Simulation summary

crystal  symmetry  system  theory  remark  result
6-atom Sn cluster on the β-Si₃N₄(101̄0) surface terminated by 4.5 NH₂ and 4.5 NH per nm²  -  lowest-energy structure found, unreacted with the surface  GGA-PBEsol  the same calculation in r2SCAN+rVV10 missed its lab check; the program warned about an electronic state  E_b = (E_slab + n E_atom − E_cluster/slab)/n 3.01 eV
HfZrO₄  Pc, No. 7  W–vacancy complex (W_Hf–V_Zr), polar orthorhombic phase, Hf and Zr in alternate (001) planes, charge -1, spin 1/2, about C1 symmetry, nucleus: O with 2 Hf at 2.16 to 2.29 Å, 2 Zr at 2.18 to 2.27 Å and 1 O at 2.22 Å, 2.22 Å from the atom with the most spin  DD-PBE0 on HSE06 geometries  this charge is never the stable one  ¹⁷O isotropic hyperfine coupling constant -48.3 MHz; anisotropic ¹⁷O hyperfine coupling constant b (A∥ = a + 2b) -28.7 MHz; ¹⁷O C_Q -2.42 MHz; integrated spin magnetization in the atom's Voronoi volume 0.169 electrons
Al(CH₃)₂Cl adsorbed at 7.3 Br nm⁻² precoverage on the Al-terminated γ-TiAl(110) surface  -  lateral cell area: 1.37 nm²  rev-vdW-DF2  the surface itself rearranges; the layer has a lower arrangement that the search missed; may include a further rebuilding of the surface  total net Bader charge summed over the adsorbate atoms -0.03 e; adsorption-induced work function change -0.37 eV; ω_max of the adsorbate (harmonic) 3020 cm^-1
CHOH adsorbed on Mo(321) precovered with 7.2 Cl per nm²  -  1.11 nm² cell  r2SCAN+rVV10//rev-vdW-DF2  the same calculation in rev-vdW-DF2 missed its lab check on clean surfaces  ΔE_form with CH₄, H₂O and H₂ gases as the energy reference 1.31 eV; change in adsorption energy relative to the clean surface (positive = weaker binding) 0.28 eV
a-In-Ga-O (cation ratio In:Ga = 3:1)  -  In atom (bonded to 6 O; to 5 O without the defect; 3.61 Å from the defect) at interstitial H (charge -1; as H on metal; nearest metals Ga at 1.6 Å, In at 2.4 Å, In at 3.1 Å, In at 3.3 Å and Ga at 3.6 Å)  r²SCAN  such values missed their lab check, which had only other elements; a learned potential made the glass; usually not the lowest form at this charge; includes a lasting rearrangement of the glass  nuclear quadrupole interaction constant C_Q(¹¹⁵In) 215 MHz; EFG tensor asymmetry 0.53
monoclinic Ga₂O₃  -  Pb dopant on a Ga site (Pb_Ga), 6-fold O-coordinated Ga site, mean distance 2.00 Å, total magnetic moment 0 μB for q = +1 and 1 μB for q = 0  DD-r2SCAN  one charge is never the lowest (negative U); such values missed their lab check  relaxation energy in charge state +1, from the equilibrium geometry of charge state 0 1.36 eV; Huang–Rhys S of the final charge state +1 after a vertical transition at the geometry of charge state 0 30; ħω_eff, charge state q = +1, along the +1/0 configuration coordinate 41 meV; ħω_eff, charge state q = 0, along the +1/0 configuration coordinate 36 meV
subsurface C interstitial at the Al-terminated Al₃Ti(110) surface  -  1.4 C atoms/nm², lowest-energy site within 2.15 Å below the surface  RPBE on rescaled rev-vdW-DF2 geometries  the same calculation in rev-vdW-DF2 missed its lab check on pure metals  absorption energy E_abs (C from gaseous CH₄ minus 2 H₂, negative values exothermic) 1.59 eV; energy relative to the C adatom -0.96 eV
CuAl₂  I4/mcm, No. 140  substitutional-interstitial Si-C pair (Si on the Cu site), θ structure, 96-site cell, d = 3.83 Å, 1 host atom neighbouring both, C with 4 Al neighbours  PBEsol on rescaled r2SCAN geometries  not checked against measurements; the lone Si has another site of nearly the same energy; may not be converged with the k-mesh  E_b (positive if bound) -0.037 eV
fluorine incorporated in place of oxygen in an amorphous oxide of In, Ga and Zn in the atomic ratio 3:2:1  -  host O site with Ga/Zn/Zn/In neighbours originally at 1.87/2.04/2.09/2.10 Å  r²SCAN  a learned potential made the glass; not checked against measurements; one site in one model; one of its charges may have a lower form; in a larger cell the conduction band may take its electrons; includes a lasting rearrangement of the glass  E_c − ε(+1/-1) -1.28 eV
amorphous Ga-Zn oxide (Ga:Zn = 1:5)  -  O atom (bonded to 4 Zn; 3.16 Å from the defect) at an O vacancy (charge 0; the missing O was bonded to 5 Zn; nearest metals Zn at 1.9 Å, Zn at 2.0 Å, Zn at 2.1 Å, Zn at 2.4 Å and Zn at 2.6 Å)  r²SCAN  not checked against measurements; a learned potential made the glass; with the core hole its sign may differ  O 1s binding energy shift without final-state effects, relative to the O average in the defect-free film -0.34 eV; initial-state O 1s core-level shift (CLS) from the same atom's binding energy in the pristine structure 0.20 eV
clean (110) facet of RuAl  -  ordered monolayer of the phosphonic acid C4H11O3P (R-PO(OH)2 → RPO3H* + ½ H2, R = butyl), 3.19 molecules/nm², 2 per cell  optB88-vdW on rev-vdW-DF2 geometries  this kind of calculation missed its lab check; r2SCAN+rVV10's magnetism here may be an artefact; such changes were mostly too negative; noisy by about 0.05 eV  coating-induced work function change -1.34 eV
zircon-type ZrSiO₄  -  O vacancy (V_O), charge +1, spin 1/2, about Cs symmetry, nucleus: Zr with 7 O at 2.08 to 2.23 Å, 3.13 Å from the atom with the most spin  PBEsol on HSE06 geometries  this charge is never the stable one; the isotropic part is numerically unsure by about 3 MHz; the isotropic part lacks core polarization  isotropic component of the ⁹¹Zr hyperfine tensor 3.47 MHz
Mo₂C  Pbcn, No. 60  V_C–O complex, O adjacent to 6 Mo  r²SCAN  rough, from a coarse k-mesh  Ω_rel 0.7 Å3
Hf₀.₅Zr₀.₅O₂:K (Pca2₁, 6.25% cation-site substitution, 4.69% of O sites vacant for charge balance)  -  zero external stress, random alloy modelled by one Hf₁₅Zr₁₅K₂O₆₁ SQS  HSE  not checked against measurements; a more distorted form of the stress-free polar phase is lower  a 5.274 Å; cell length b 5.039 Å; c-axis lattice constant 5.130 Å
bare monoclinic ZrO2(-111)  -  surface Zr atom (bonded to 6 O, and to C of the adsorbate; 0.8 Å below the adsorbate-free surface's top heavy atom) beside intact adsorbed InMe3, coverage 0.75 per nm²  r2SCAN on r2SCAN+rVV10 geometries  -  ground-state q_Bader(Zr) 2.64 e; net Bader charge of the core-ionized zirconium atom, core-hole charge included 2.65 e
Ni₂AuSn₄  R3̄m, No. 166  -  r²SCAN  not checked against measurements  (ħω_p,a)² 42.0 eV²; (ħω_p,c)² 17.4 eV²
Si(100)-(2×1), with one NH2 and one H on each dimer, and every NH2 on the same side of the row  -  reaction N-H* + ZrCp(NMe2)3 → N-Zr(C5H5)(NMe2)2* + HNMe2 (first ligand exchange), 1.18 nm² cell  r2SCAN+rVV10  -  saddle-point distance R(H···N) of the bond formed in the reaction 1.35 Å; saddle-point distance R(Zr···N) of the bond formed in the reaction 2.43 Å; TS bond length of the scissile N-H bond 1.25 Å; TS bond length of the scissile Zr-N bond 2.32 Å; saddle-point imaginary-mode frequency (lower bound) 1085 cm^-1
elementary step *Si₂Cl₆ → *SiCl₂SiCl₃ + *Cl on Si-terminated C54-TiSi₂(111) in the presence of 3.7 preadsorbed N(CH₃)₂ per nm²  -  lateral cell area: 1.36 nm²  optB88-vdW//rev-vdW-DF2  the same calculation in rev-vdW-DF2 missed its lab check on clean surfaces' barriers; the barrier may be too low, as DFT didn't follow the whole path  E_a from the adsorbed reactant 0.79 eV; transition-state energy referenced to the vapor-phase reactant 0.10 eV
bare W(110) surface  -  band of the bend of CH bonded to two C and two W (mixed with the bend of CH bonded to two C and W; C-C stretch of CH bonded to two C and W; the 2nd highest in wavenumber of 5 such; one mode per cell) at the reacting site after the step RuCp2 → Ru(C5H5)* + C5H5*, A_cell = 1.1 nm²  r2SCAN+rVV10  not checked against measurements; the product may have lower forms  infrared band strength per cell for out-of-plane polarisation 0.2 km/mol
amorphous In-Zn oxide (In:Zn = 1:5)  -  O atom (bonded to 2 In and 2 Zn at 1.98 to 2.40 Å), defect-free, quenched sample 6  LAK on r2SCAN geometries  such values missed their lab check; a learned potential made the glass  ¹⁷O quadrupolar coupling constant C_Q 2.66 MHz
Al(CH3)2 adsorbed on Al-terminated Al3Ta(110) precovered with 17.2 F per nm²  -  1.4 nm² cell  rev-vdW-DF2  this method missed its lab check on clean surfaces; the surface itself rearranges; the layer rearranges into a lower form than its reference; may include a further rebuilding of the surface; the layer is metastable  formation energy relative to Al(s), CH₄(g) and H₂(g) 0.08 eV
amorphous SiOCN with 11% H (modelled as Si40O40N18C10H14)  -  reaction Si-C + HBr → Si-Br + H-C of one molecule with one Si-C bond, at one 1.88 Å bond picked as typical, with the attacked Si bonded to 2 O, 1 N and 1 C, and the leaving C to 2 H and 2 Si at angles of 106°, 106° and 129° to the bond  rev-vdW-DF2 on r2SCAN+rVV10 geometries  barely checked against measurements; the glass is a bond-switching model; probably about 0.2 eV too low, to judge by coupled cluster on molecules  TS energy (relative to the isolated molecule and bare glass) 1.73 eV; energy barrier relative to the most stable pre-reaction complex at the bond 2.27 eV
hydroxylated (1̄11) surface of monoclinic HfO₂ with 2.3 terminal OH/nm² and 2.3 bridging OH/nm²  -  band of the Mo-O stretch of O bonded to two Hf and Mo (mixed with the symmetric Hf-O stretch of O bonded to two Hf and Mo; one mode per cell) at the reacting site before the step O-MoF5* + H2O → O-MoF4(OH)* + HF (earlier: MoF6 binds at O-H and loses F as HF), A_cell = 1.3 nm²  r2SCAN+rVV10  such values missed their lab check in r2SCAN+rVV10; other bonds also changed, which the equation doesn't show  ω_harm 701 cm^-1; harmonic frequency with H replaced by D 702 cm^-1
wurtzite GaN  P6₃mc, No. 186  Fe–Be complex (Fe_Ga–Beᵢ), charge +1, spin 2, about Cs symmetry, nucleus: Be with 3 N at 1.65 to 1.77 Å, 1 Fe at 2.24 Å and 4 Ga at 2.27 to 2.61 Å, part of the defect, 2.24 Å from the atom with the most spin  HSE  -  ⁹Be isotropic hyperfine interaction constant a 0.42 MHz; dipolar hyperfine coupling constant T of ⁹Be (A∥ = a_iso + 2T) -0.81 MHz; ⁹Be quadrupole coupling constant 1.79 MHz; asymmetry parameter of the electric-field-gradient (EFG) tensor 0.42; integrated spin magnetization in the atom's Voronoi volume -0.005 electrons; site-projected net spin of s character (PAW sphere) -0.001 electrons
SnF₄ (bulk)  I4/mmm  etch reaction SnF4(s) + 2 H(Me2amd)(g) → SnF2(Me2amd)2(g) + 2 HF(g) (Me2amd = N,N'-dimethylacetamidinate)  r2SCAN+rVV10  -  overall ΔE per removed atom 1.38 eV
ZrO₂ in the tetragonal P42/nmc phase with 9.38% yttrium and 9.38% vanadium substitution on the cation sublattice  -  zero external stress, random alloy modelled by one Zr₂₆Y₃V₃O₆₄ SQS  GGA-PBEsol  the same calculation in r2SCAN+rVV10 missed its lab check; the polar phase is strongly distorted  total energy relative to the ferroelectric orthorhombic phase (Pca21) -39.2 meV per formula unit
Si DB with N_2O backbonding near the Si₂N₂O/Si(001) interface  -  3.4 Å into the amorphous Si2N2O from interface 2, total charge 0, reaction: Si• + HF → Si-F + H  HISS  one path at one site in one model; the released atom ends up bonded, not free; an end point may not be fully relaxed; more than one step, with one saddle converged; not checked against measurements  ΔE_TS vs. DB⁰ + HF(g) 1.64 eV
the aqueous cleavage of the Si-O bond of SiF3-OAl(OH)3⁻ (a cluster model of a silicate of Al) by H3PO4  -  3 further explicit waters, etchant at 1 mol/L, associative path  ωB97M-V/SMD//B3LYP-D4  this method missed its lab check; the metal has fewer neighbors than in many solids, so may react far more easily than its film; the metal may hold too few waters; forms with a further bridge, which can be much lower, were left out  gas-phase electronic contribution to the activation free energy at 25 °C 96.7 kJ/mol; solvation contribution to the Gibbs free energy of activation (implicit solvent, 25 °C) -73.4 kJ/mol; zero-point correction to the Gibbs free energy barrier at 25 °C 6.9 kJ/mol; ΔH‡_thermal (25 °C, excl. ZPE) -5.9 kJ/mol; −TΔS contribution to ΔG‡ at 25 °C 13.7 kJ/mol
a shorted capacitor of polar (Pca21) Hf0.5Zr0.5O2 (001) between Mo(110) electrodes  -  8 cation planes thick, ordered alloy, bcc Mo strained to fit the film, abrupt single-domain model, polarization counted from cubic fluorite, with Mo in place of all the outermost cations and 1 O added for each outermost cation at its top interface  LDA on r2SCAN+rVV10 geometries  not checked against measurements; sensitive to spin; such voltages were far off in lab checks, mostly with the wrong sign  built-in voltage V_bi (top minus bottom electron barrier, D = 0) 0.96 V
a-In-Zn-O (cation ratio In:Zn = 1:3)  -  O atom (bonded to 1 In and 3 Zn; 3.22 Å from the defect) at an O vacancy holding one H (charge -1; as H on metal; the missing O was bonded to 1 In and 3 Zn; nearest metals In at 1.7 Å, Zn at 1.9 Å, Zn at 2.0 Å, Zn at 2.2 Å and Zn at 3.1 Å)  HSE06 on r2SCAN geometries  such values missed their lab check; a learned potential made the glass; it may ionize in a larger cell; metals trap two of the electrons, and in HSE06 such forms are almost never as stable as charge +1  ¹⁷O quadrupolar coupling constant C_Q 3.17 MHz
amorphous In-Ga-Zn oxide (In:Ga:Zn = 10:1:1)  -  In atom (bonded to 5 O; 3.51 Å from the defect) at an O vacancy holding one H (charge -1; as H on metal; the missing O was bonded to 4 In; nearest metals In at 1.7 Å, In at 1.9 Å, In at 2.6 Å, In at 2.6 Å and In at 4.0 Å)  r²SCAN  not checked against measurements; a learned potential made the glass; it may ionize in a larger cell; metals trap two of the electrons, and in HSE06 such forms are almost never as stable as charge +1; without the cell's charged background, about 0.2 eV higher per unit of positive charge; with the core hole its sign may differ  In 1s binding energy shift without final-state effects, relative to the In average in the defect-free film -0.23 eV; initial-state In 1s core-level shift (CLS) from the same atom's binding energy in the pristine structure -0.05 eV
Mg monomer at a close-packed step on Ir(100)  -  -  GGA-PBEsol  the same calculation in r2SCAN+rVV10 missed its lab check on metal adatoms  energy change on adsorbing a free atom at the step's foot (negative if bound) -3.975 eV